Calculated properties

Within r2SCAN, Au4AlS4 [I-42m] is found to have a volume per atom of 23.1 Å³ per atom.
The (100) surface of LaBi10AuTa4O28 [P1] was studied in r2SCAN, where its specific surface energy equals 0.59 J/m².
Within HSE06, TlCl2 [I4_1/a, tetragonal] is found to have a calculated electronic band gap of 2.98 eV.
Cs2KIn4B4N4 [P-6m2, hexagonal] was studied in r2SCAN+rVV10, where its mass per unit volume equals 4.16 g/cm³, its energy relative to competing phases equals 60 meV atom⁻¹, its atomization energy per atom equals 4.66 eV atom⁻¹ and its density of states at the Fermi level equals 0.35 per eV per atom.
The (100) facet of ordered Hf0.5Ti0.5Rh [I4/mmm, tetragonal] was studied in r2SCAN, where its vacuum work function equals 4.17 eV.
MoSiSb [P4/nmm, tetragonal] was studied in r2SCAN, where its K_0 equals 138 GPa.
Within r2SCAN, Ca8As2S5 [C2/m, monoclinic] is found to have a mass per unit volume of 2.80 g/cm³, an energy relative to competing phases of 36 meV atom⁻¹ and an atomization energy per atom of 4.54 eV atom⁻¹.
Within HSE06, InZrF7 [P2_1/c, monoclinic] is found to have a calculated smallest direct band-gap energy E_g,dir of 8.18 eV.
Within r2SCAN, Mg12Pt10Zn3 [R3m] is found to have a mass per unit volume of 9.56 g/cm³, an energy relative to competing phases of 97 meV atom⁻¹, an atomization energy per atom of 3.96 eV atom⁻¹ and a density of states at the Fermi level of 0.24 per eV per atom.
Within r2SCAN, the (11-1) facet of Ni13Pd2 [P-1, triclinic] is found to have a vacuum work function of 4.37 eV.
Within RPA, on RPBE's structures, the (001) facet of LiMgFe4As4 [P4mm, tetragonal] (sites: 1) is found to have a RPA adsorption energy of COOH of 0.25 eV, a RPA adsorption energy of HCOO of 0.55 eV and an E_ads(COOH) − E_ads(HCOO) (RPA) of -0.30 eV.
A neutral vacancy on the N sublattice in Mo6Ni3GaN2 [C2, monoclinic] (N-rich chemical potentials) was studied in r2SCAN, where its defect formation energy equals 1.31 eV.